DFT results

Q: What does HSE06//r2SCAN+rVV10 give for the reaction N(surface) + 3 HF(g) → 3 F(surface) + NH3(g) on F-modified GaN(0001) surface (3 F per 4 top Ga) after exchanging 1.9 N per nm² for 3 F each (1.05 nm² surface cell) (remark: not checked against measurements; the polar slab has an unscreened field)?
A: The integral reaction energy at this coverage, averaged from zero coverage is -2.12 eV and the mean energy change of the reaction on going from 1.0 nm⁻² to this coverage is -1.86 eV.

Q: What does DFT-r2SCAN give for Sc on Hf's site next to a vacancy of O in HfZrO4 (space group Pc) (on the O site with 2 Hf + 1 Zr neighbours at a mean 2.11 Å, net spin 1 μB at charge +2 and 0 μB at charge +1) (remark: one charge would lose its carrier to a band; the host also self-traps holes; such energies were too low in their lab check)?
A: The Franck-Condon photoionization energy for hole release from charge +2 is 0.85 eV.

Task: estimate the DFT-r2SCAN result for an In atom (bonded to 6 O; 3.53 Å from the defect) at interstitial H (charge -1; as H on metal; nearest metals Ga at 1.7 Å, Ga at 1.9 Å, In at 3.3 Å, Ga at 3.4 Å and Ga at 3.4 Å) in amorphous In-Ga oxide (In:Ga = 1:2) (remark: not checked against measurements; a learned potential made the glass; usually not the lowest form at this charge; without the cell's charged background, about 0.2 eV higher per unit of positive charge; with the core hole its sign may differ).
Answer: In 1s binding energy shift in the initial-state approximation, relative to the In mean in the pristine film -0.54 eV and initial-state chemical shift of the In 1s XPS binding energy from the same atom's defect-free value -0.05 eV

Q: What does r2SCAN on HSE06 geometries give for the Sc–Sc complex (ScHf–ScHf) in baddeleyite-type HfO2 (charge -1, spin 1/2, about C1 symmetry, nucleus: O with 2 Hf at 2.03 to 2.11 Å and 1 Sc at 2.06 Å, 2.81 Å from the atom with the most spin) (remark: this charge is never the stable one)?
A: The ¹⁷O CQ is -1.08 MHz and the net spin within the atom's Voronoi cell is 0.057 electrons.